Simulation summary

amorphous In-Ga-Zn oxide (In:Ga:Zn = 1:1:4), O atom (neighbours Ga at 1.81 Å (which has 4 O), Ga at 1.85 Å (4 O), In at 2.52 Å (6 O); 2.66 Å from the defect) at interstitial H (charge -1; as H on metal; nearest metals Zn at 1.6 Å, Ga at 2.2 Å, Ga at 2.6 Å, Ga at 3.0 Å and Zn at 3.1 Å) by LAK ΔSCF on r2SCAN geometries (remark: not checked against measurements; a learned potential made the glass; usually not the lowest form at this charge; includes a lasting rearrangement of the glass; without the cell's charged background, about 0.2 eV higher per unit of positive charge) => O 1s binding energy relative to the average for oxygen in the defect-free film -0.40 eV
amorphous SiO<sub>2</sub> surface model (OH coverage = 4.1 nm⁻²), band of the Hf-N stretch of N bonded to two C and Hf (mixed with the N-C stretch of CH3 bonded to N; one mode per cell) at the reacting site before the step (O)2Hf(NEtMe)2* + H2O → (O)2Hf(NEtMe)(OH)* + HNEtMe (earlier: Hf(NEtMe)4 binds at O-H and loses NEtMe as HNEtMe, then the grafted group loses NEtMe as HNEtMe to another O-H), 1.5 nm² cell by GGA-PBEsol (remark: such values missed their lab check in r2SCAN+rVV10; one small patch, and a learned potential made the glass) => harmonic wavenumber 527 cm^-1
interstitial O near the interface of Hf0.5Zr0.5O2/SiO2 on Si(001), 0.1 Å into the Si from interface 4, the lower (001) face of Si against SiO2, bonded to 2 Si at charge 0, bonded to 2 Si at charge -2 by HSE (remark: one site in one model; its depth differs with its charge) => total spin moment in charge state -2 0.00 μB, shortest bond distance from the O atom, to a neighbouring Si, charge state -2 1.564 Å, IAO-based partial atomic charge on O at total charge -2 -0.95 e
amorphous InGaZnO<sub>4</sub> with an amorphous HfO<sub>2</sub> overlayer, interstitial H (charge +1; 6.8 Å into the amorphous InGaZnO4 from the interface; nearest its centre are H at 0.0 Å, O at 1.0 Å and O at 2.1 Å) in a stack by PBEsol on HSE06 geometries (remark: atoms' shifts narrowly missed their lab check; one small model of the interface) => defect-induced initial-state O 1s core-level shift for one atom 1.0 Å from the defect center 0.95 eV, defect-induced initial-state O 1s core-level shift for one atom 2.1 Å from the defect center 0.16 eV, defect-induced initial-state Zn 2p core-level shift for one atom 2.4 Å from the defect center 0.23 eV, defect-induced initial-state In 3d core-level shift for one atom 2.5 Å from the defect center 0.10 eV, defect-induced initial-state Zn 2p core-level shift for one atom 2.5 Å from the defect center 0.41 eV, defect-induced O 1s BE shift without final-state effects (mean of 2 atoms 2.8 Å from the defect center, lower signed value of the 2 site types there) 0.08 eV
m-zirconia, Rh<sub>Zr</sub> defect, charge 0, spin 1/2, about C1 symmetry, nucleus: Zr with 7 O at 2.07 to 2.27 Å, 3.61 Å from the atom with the most spin by PBEsol on HSE06 geometries => atomic spin population (Voronoi partitioning) 0.003 electrons
reaction Hf(MeCp)(NH2)* → Hf(MeCp)* + NH2* on Hf/N-terminated HfN(100) by rev-vdW-DF2 (remark: this method puts whole depositions too far uphill) => ΔE<sub>rxn</sub> (species adsorbed separately) 1.22 eV
4H-SiC (P63mc), Ir on C's site, 4H polytype, quasi-cubic (k) C site, charge -1, Ir relaxed off the site, no free-carrier scattering, averaged over directions by HSE06 (partly with r2SCAN force constants) + T-matrix and Boltzmann transport (remark: the same calculation in r2SCAN missed its lab check on dopants that give free carriers; the defect's scattering is probably a little low; rough, as it's largely extrapolated to long waves; from a small supercell, whose images affect the defect strongly) => lattice thermal conductivity κ<sub>L</sub> (300 K, 1e21 defects/cm³) 31.7 W m⁻¹ K⁻¹
HZO (No. 7), Sb<sub>Hf</sub> defect, net spin 0 μB at charge +1 and 1 μB at charge 0 by DD-r2SCAN (remark: one charge is never the lowest (negative U); the host also self-traps holes; such barriers missed their lab check, and real ones can be far lower) => E<sub>b</sub>,p (classical, CC diagram, q = 0 before capture) 1.64 eV, nonradiative hole capture barrier in the Marcus approximation, charge state 0 before capture 0.91 eV
single Cd atom on Se-deficient freestanding monolayer GaSe, one Se atom removed from the top surface, where it lands from above by r2SCAN+rVV10 (remark: this method missed its lab check) => signed height from the midplane of the layer, positive above 4.61 Å
gas-phase reaction [Mg(OMe)2]2 → 2 Mg(OMe)2 by a collision-limit estimate on ωB97M(2)//PBE0-D3(BJ) (remark: not checked against measurements) => maximum possible log10 k∞ at 200 °C, k∞ in s⁻¹ -13.6, maximum possible log10 k∞ at 300 °C, k∞ in s⁻¹ -8.2, maximum possible log10 k∞ at 400 °C, k∞ in s⁻¹ -4.4
copper (No. 225), cleavage through a sheet of Ta on Cu sites in the (100) plane, 3.92 Ta per nm² or 1 per 4 primitive cells of the plane, neutral cell, cut between atomic planes 1.79 Å apart by RPBE on rescaled r2SCAN geometries (remark: not checked against measurements) => change in work of separation per Ta solute atom vs. the undoped crystal, without surface relaxation 0.86 eV, peak cohesive stress in unrelaxed cleavage, approximated by the stress at r2SCAN's peak-stress opening 20.9 GPa, relative change in maximum cleavage stress with respect to the pristine crystal, estimated at the separation where the r²SCAN traction peaks 14.4 %
SnF<sub>4</sub> (001), reaction Sn* + 4 F* + Zn(C2H5)2(g) → Sn vacancy + SnF3(C2H5)(g) + ZnF(C2H5)(g) at a top Sn atom (originally bonded to 6 F), 1.65 nm² cell by RPBE//r2SCAN+rVV10 (remark: r2SCAN+rVV10 missed its lab check on which materials etch) => net reaction energy per atom removed 0.46 eV
gaseous Mn(OH)(Me-amd), name: (N,N'-dimethylacetamidinato)(hydroxo)manganese by G0W0@ωB97X-D3(BJ)//ωB97X-D3(BJ) (remark: not checked against measurements) => vertical ionization energy from occupied level 31 (counted from the HOMO, degenerate levels as one) 29.0 eV
monoclinic hafnium oxide (No. 14), Nb<sub>Hf</sub>–Sc<sub>Hf</sub> complex, charge +1, spin 1/2, about C1 symmetry, nucleus: O with 2 Hf at 2.04 Å and 1 Sc at 2.13 Å, 2.71 Å from the atom with the most spin by PBEsol on HSE06 geometries => isotropic ¹⁷O hyperfine constant A<sub>iso</sub> -5.74 MHz, A<sub>dip</sub>(¹⁷O) (A∥ = A<sub>iso</sub> + 2A_dip) -13.9 MHz, ¹⁷O NQCC 1.26 MHz, atomic spin population (Voronoi partitioning) 0.090 electrons
N-precovered Ru(0001) (5.9 N per nm²) with adsorbed CF, 1.02 nm² cell by rev-vdW-DF2 (remark: this method missed its lab check on clean surfaces) => formation energy relative to CH<sub>4</sub>(g), HF(g) and H<sub>2</sub>(g) 1.57 eV, adsorption energy relative to that on the clean surface (positive = destabilized) 0.53 eV
pristine cobalt (0001) substrate, surface Co atom (bonded to H and 9 Co, and to C of the adsorbate; level with the adsorbate-free surface's top heavy atom) beside intact adsorbed CoCp2, coverage 1.19 per nm² by r2SCAN ΔSCF on r2SCAN+rVV10 geometries (remark: its lab check passed, but had no case like this; partly dissociated, with a bond stretched by over 18%; its calibration, in a metal, may not carry over; at best metastable, as a reacted form is lower; about the mean of a spin-split line) => Co 2p3/2 core-level binding energy relative to E<sub>F</sub> (calibrated against one experimental peak) 778.33 eV